At the PET-OMat-S (machine-learned potential) level, rhombohedral Fe6AlSi (R-3m) shows a heat of formation of -0.25 eV atom⁻¹. At the SevenNet-l3i5 (machine-learned potential) level, MoCo5Pt6 (Immm) shows an atomic volume of 13.8 Å^3/atom. At the TASK level, trigonal In2Al4As5P (P3m1) shows an electron effective mass m* of 0.40 m_e. At the r2SCAN+rVV10 level, monoclinic SnGeSSe (Pm) shows a lattice parameter a of 4.535 Å, a unit cell dimension b of 3.877 Å, a c lattice constant of 22.00 Å, a density ρ of 5.191 g/cm³, a mean NN distance of 2.565 Å and a β (conventional cell) of 90.03 deg. According to PET-OMAD-S (machine-learned potential), tetragonal Sn2Ge2SeTe3 (I4/mmm) has an atomic volume of 27.3 Å^3/atom. According to r2SCAN, tetragonal K5AgO2Se (P4/mmm) (fixed K5AgO2Po cell) has an electron effective mass m* of 0.59 m_e. According to PBEsol, trigonal AlCo5Ni4 (P3m1) has a density of states N(E) averaged over approximately E_F ± 0.2 eV of 1.057 states/eV per atom, a spin polarisation of the electronic states near the Fermi level of -56.33 % and a highest spin moment of any atom of 1.642 Bohr magnetons. At the PBEsol+DMFT level, orthorhombic ZrCrSb (Pnma) (under uniaxial strain of +1.6% in the [010] direction) shows a calculated E_g of 0.00 eV. According to AM05, tetragonal calcium selenate (CaSeO4) (I41/a) has an electron effective mass m* of 0.55 m_e. At the PET-OMAD-S (machine-learned potential) level, rhombohedral BiInTe3 (R3m) shows an atomic volume of 30.8 Å^3/atom. According to AM05, tetragonal CaPt2ZnSi (P4/nmm) has a density of states N(E) averaged over approximately E_F ± 0.2 eV of 0.456 states/eV per atom. According to r2SCAN+rVV10, monoclinic SnBiS (C2/m) (at 3 GPa) has a lattice parameter a of 15.05 Å, a unit cell dimension b of 3.460 Å, a c lattice constant of 7.146 Å, a density ρ of 7.152 g/cm³, a mean NN distance of 2.591 Å and a minimum first-shell coordination distance d_min of Sn of 2.423 Å. According to r2SCAN, orthorhombic Mn2Cd5Ga (Pbam) has a calculated E_g of 0.00 eV. At the PBEsol level, Mn3FeHg2Al2 (Fmmm) shows a density of states N(E) averaged over approximately E_F ± 0.2 eV of 0.590 states/eV per atom, a spin polarisation of the electronic states near the Fermi level of -29.14 %, a G_H of 64.44 GPa, a Hill-averaged Young's modulus of 165.1 GPa, a highest spin moment of any atom of 2.927 Bohr magnetons and a polycrystalline Poisson's ratio ν (Hill average) of 0.281. At the HSE06 level, tetragonal AgAlOSe (P4/nmm) shows a density of states N(E) averaged over approximately E_F ± 0.2 eV of 0.068 states/eV per atom. According to PBEsol, orthorhombic CdSnZn2O4 (Pmm2) has a heat of formation of -1.04 eV atom⁻¹. At the evGW0@r2SCAN level, triclinic C12H16NiO2S8 (P-1) (at 4 GPa) shows a calculated minimum vertical band gap of 1.565 eV. At the HSE06+D3 level, triclinic C8H8OSe2 (P-1) (at 1 GPa) shows an atomic volume of 10.3 Å^3/atom. At the LDA level, Na3AsS4 (I-43m) shows a harmonic mean of the directional hole effective masses of 0.862 m_e. According to r2SCAN+rVV10, In2Te3 (P3m1) has a heat of formation of -0.15 eV atom⁻¹. Experimentally, In2Te3 (F-43m) has a formation enthalpy of -47 kcal/mol (298 K). According to r2SCAN, cubic Sc6MgZnO2 (Fm-3m) (under biaxial strain of +0.8% in the (110) plane) has an atomic volume of 17.4 Å^3/atom. According to HSE06, monoclinic AcLaTl2Te3Se (C2/m) (under biaxial strain of +1% in the (001) plane) has an atomic volume of 38.7 Å^3/atom. According to PBEsol, tetragonal AgCuAl2S4 (I-42m) (at 15 GPa) has a calculated minimum vertical band gap of 1.905 eV. According to PBEsol, trigonal Au7Ni2 (P-31m) has a G_H of 35.48 GPa, a Hill-averaged Young's modulus of 99.92 GPa, a C11 of 230.6 GPa, a C12 of 158.5 GPa, a C13 of 150.0 GPa and a C33 of 252.7 GPa.